First-principles data

Crystal	Symmetry	System	Method	Result
Sc3CuO6	P-1	(010) in-plane biaxial strain of +1.5%	r2SCAN	maximum distance from Sc to its first-shell neighbors 2.330 Å; out-of-plane strain normal to (010) -0.782 %
YSc2In2N5	Cm	+1.5% biaxial strain in the (001) plane	r2SCAN	maximum distance from Sc to its first-shell neighbors 2.378 Å; out-of-plane strain normal to (001) -1.077 %
thortveitite-type scandium pyrogermanate	-	(100) in-plane biaxial strain of -1.5%	r2SCAN	maximum distance from Sc to its first-shell neighbors 2.180 Å; out-of-plane strain normal to (100) 1.470 %
Sc4As3S	Cmmm	-	r2SCAN	maximum distance from Sc to its first-shell neighbors 2.710 Å
YSc2AlN4	Cmmm	-	r2SCAN	maximum distance from Sc to its first-shell neighbors 2.274 Å
Sc2InN3	Immm	at 10 GPa	r2SCAN	maximum distance from Sc to its first-shell neighbors 2.251 Å; dilatation ΔV/V -4.394 %
ordered Sc2Hf0.5Ti0.5Ir3	C2/m	(100) in-plane biaxial strain of +0.5%	r2SCAN	maximum distance from Sc to its first-shell neighbors 3.424 Å; out-of-plane strain normal to (100) -0.420 %